DFT results

Compound, Case, Theory, Remark, Result
amorphous SiO2 with a surface OH density of 4.1 nm⁻², "Cl atom (in Cl2Hf; bonded to Hf; one of 2 alike) of the adsorbed product of the step O-H* + O-HfCl3* → (O)2HfCl2* + HCl (earlier: HfCl4 binds at O-H and loses Cl as HCl), coverage 0.69 per nm²", HSE06 ΔSCF on r2SCAN+rVV10 geometries, "its lab check passed, but had no case like this; one small patch, and a learned potential made the glass; the surface is metastable, as it has a lower form; the product may have lower forms", "core-level Cl 2p3/2 binding energy (from the vacuum level of the adsorbate-free surface, calibrated to one measured line) 205.40 eV"
clean GaAs(110), "Cl atom (bonded to Ga of the surface) of reacted SiH2Cl2 (split into ClH2Si (on As) and Cl (on Ga)), coverage 0.74 per nm²", HSE06 ΔSCF on r2SCAN+rVV10 geometries, "its lab check passed, but had no case like this; other products may be lower", "core-level Cl 2p3/2 binding energy (from the vacuum level of the adsorbate-free surface, calibrated to one measured line) 202.84 eV"
"hydroxylated monoclinic HfO2(-111), with 2.3 terminal OH and 2.3 bridging OH per nm²", "Cl atom (in C3H7Cl2Si; bonded to Si, and to Hf of the surface) of reacted Si(nPr)Cl3 (split into C3H7Cl2Si (on Hf and O) and Cl (on Hf)), coverage 0.76 per nm²", PBEsol ΔSCF on r2SCAN+rVV10 geometries, "its lab check passed, but had no case like this; other products may be lower", "core-level Cl 2p3/2 binding energy (from the vacuum level of the adsorbate-free surface, calibrated to one measured line) 204.98 eV"
bare TiN(100), "Cl atom (bonded to Al, and to Ti of the surface) of intact adsorbed AlMe2Cl, coverage 0.86 per nm²", RPBE ΔSCF on r2SCAN+rVV10 geometries, "its lab check passed, but had no case like this; the hole is probably overscreened in this small cell", "core-level Cl 2p3/2 binding energy (from the Fermi level, calibrated to one measured line) 199.94 eV"
uncovered (0001) face of ruthenium, "Cl atom (bonded to B, and to Ru of the surface; one of 3 alike) of intact adsorbed BCl3, coverage 0.99 per nm²", r2SCAN ΔSCF on r2SCAN+rVV10 geometries, "its lab check passed, but had no case like this; at best metastable, as a reacted form is lower", "core-level Cl 2p3/2 binding energy (from the Fermi level, calibrated to one measured line) 199.29 eV"
bare (0001)-oriented β-Si3N4 surface, "Cl atom (bonded to Si of the surface; one of 3 alike) of reacted AlCl3 (split into Al (on N) and 3 × Cl (on Si)), coverage 0.67 per nm²", PBEsol ΔSCF on r2SCAN+rVV10 geometries, "its lab check passed, but had no case like this; the surface is metastable, as it has a lower form; other products may be lower", "core-level Cl 2p3/2 binding energy (from the vacuum level of the adsorbate-free surface, calibrated to one measured line) 205.11 eV"
amorphous Al2O3 with a surface OH density of 7.2 nm⁻², "Cl atom (bonded to Ti; one of 4 alike) of intact adsorbed TiCl4, coverage 0.90 per nm²", r2SCAN ΔSCF on r2SCAN+rVV10 geometries, "its lab check passed, but had no case like this; one small patch, and a learned potential made the glass; the surface is metastable, as it has a lower form", "core-level Cl 2p3/2 binding energy (from the vacuum level of the adsorbate-free surface, calibrated to one measured line) 203.62 eV"
uncovered (111) face of iridium, "Cl atom (bonded to 3 Ir of the surface) of the adsorbed product of the step AlCl3 → AlCl2* + Cl*, coverage 0.98 per nm²", r2SCAN ΔSCF on r2SCAN+rVV10 geometries, "its lab check passed, but had no case like this; the product may have lower forms", "core-level Cl 2p3/2 binding energy (from the Fermi level, calibrated to one measured line) 198.74 eV"
pristine (010) facet of Pnma NiSi (smallest lattice constant b), "Cl atom (in ClH2Si; bonded to Si, and to Ni of the surface) of reacted SiH2Cl2 (split into ClH2Si (on Ni and Si) and Cl (on Si)), coverage 0.89 per nm²", PBEsol ΔSCF on r2SCAN+rVV10 geometries, "its lab check passed, but had no case like this; the thin slab distorts; the surface is metastable, as it has a lower form; other products may be lower", "core-level Cl 2p3/2 binding energy (from the Fermi level, calibrated to one measured line) 199.45 eV"
bare Al(111), "Cl atom (in Cl4Mo; bonded to Mo, and to Al of the surface; one of 2 alike) of the adsorbed product of the step MoCl5 → MoCl4* + Cl*, coverage 0.91 per nm²", PBEsol ΔSCF on r2SCAN+rVV10 geometries, "its lab check passed, but had no case like this; the product may have lower forms", "core-level Cl 2p3/2 binding energy (from the Fermi level, calibrated to one measured line) 199.00 eV"
clean RuAl(110), "Cl atom (in Cl2Sn; bonded to Sn, and to Ru of the surface) of reacted SnCl4 (split into Cl2Sn (on Ru) and 2 × Cl (on Al and Ru)), coverage 1.00 per nm²", PBEsol ΔSCF on r2SCAN+rVV10 geometries, "its lab check passed, but had no case like this; other products may be lower", "core-level Cl 2p3/2 binding energy (from the Fermi level, calibrated to one measured line) 198.43 eV"
uncovered (110) face of molybdenum, "Cl atom (in Cl3Hf; bonded to Hf) of the adsorbed product of the step HfCl4 → HfCl3* + Cl*, coverage 0.89 per nm²", PBEsol ΔSCF on r2SCAN+rVV10 geometries, "its lab check passed, but had no case like this; the product may have lower forms; a charge-transfer final state, so the main line may lie higher", "core-level Cl 2p3/2 binding energy (from the Fermi level, calibrated to one measured line) 198.85 eV"
uncovered (110) face of tantalum, "Cl atom (bonded to 3 Ta of the surface; Cl-surface Ta 2.52 to 2.63 Å; one of 2 alike) of reacted AlCl3 (split into Al (on Ta) and 3 × Cl (on Ta)), coverage 0.81 per nm²", r2SCAN ΔSCF on r2SCAN+rVV10 geometries, "its lab check passed, but had no case like this; other products may be lower", "core-level Cl 2p3/2 binding energy (from the Fermi level, calibrated to one measured line) 199.51 eV"
o-Hf0.5Zr0.5O2 layer with TiN(111) contacts on both sides and a surplus of 5.6 O atoms per nm², added Cl atom (bonded to 3 Ti at 2.43 to 2.56 Å and 3 Zr at 2.52 to 3.10 Å; 1.6 Å into the orthorhombic Hf0.5Zr0.5O2 from the electrode's outer plane that the polarization points away from) at Cl on O's site (1.6 Å into the orthorhombic Hf0.5Zr0.5O2 from the electrode's outer plane that the polarization points away from) in a stack, r2SCAN ΔSCF, atoms' shifts narrowly missed their lab check; one small model of the interface; the oxide has a head-to-head domain wall; the oxide's binding energies are probably too high, "core-level Cl 2p3/2 binding energy (from the Fermi level, calibrated to one measured line) 201.30 eV"
amorphous InGaZnO4 with 6.9 OH per nm², "Cl atom (bonded to In of the surface; accepting an H bond from O) of reacted HCl (split into Cl (on In) and H (on O)), coverage 0.86 per nm²", PBEsol ΔSCF on r2SCAN+rVV10 geometries, "its lab check passed, but had no case like this; one small patch, and a learned potential made the glass; the surface is metastable, as it has a lower form; other products may be lower", "core-level Cl 2p3/2 binding energy (from the vacuum level of the adsorbate-free surface, calibrated to one measured line) 203.47 eV"
unpassivated silicon (100) in the p(2×2) tilted-dimer structure, "Cl atom (bonded to Si of the surface) of the adsorbed product of the step MoO2Cl2 → MoO2Cl* + Cl*, coverage 0.85 per nm²", HSE06 ΔSCF on r2SCAN+rVV10 geometries, "its lab check passed, but had no case like this; the product may have lower forms; less sure, as electrons probably drifted into a level that the hole pulls down", "core-level Cl 2p3/2 binding energy (from the vacuum level of the adsorbate-free surface, calibrated to one measured line) 203.94 eV"
clean AlN(10-10), "Cl atom (in AlCl2; bonded to Al) of reacted AlCl3 (split into AlCl2 (on Al and N) and Cl (on Al)), coverage 1.08 per nm²", HSE06 ΔSCF on r2SCAN+rVV10 geometries, "its lab check passed, but had no case like this; other products may be lower", "core-level Cl 2p3/2 binding energy (from the vacuum level of the adsorbate-free surface, calibrated to one measured line) 204.71 eV"
bare W(110), "Cl atom (bonded to 3 W of the surface) of the adsorbed product of the step MoCl5 → MoCl4* + Cl*, coverage 0.88 per nm²", PBEsol ΔSCF on r2SCAN+rVV10 geometries, "its lab check passed, but had no case like this; the product may have lower forms", "core-level Cl 2p3/2 binding energy (from the Fermi level, calibrated to one measured line) 199.59 eV"
pristine CoSi2(111) terminated by a complete Si–Co–Si triple layer, "Cl atom (in Cl3Ta; bonded to Ta, and to Si of the surface) of reacted TaCl5 (split into Cl3Ta (on Co and Si), Cl (on Si) and Cl (on Co and Si)), coverage 0.91 per nm²", PBEsol ΔSCF on r2SCAN+rVV10 geometries, "its lab check passed, but had no case like this; other products may be lower", "core-level Cl 2p3/2 binding energy (from the Fermi level, calibrated to one measured line) 198.68 eV"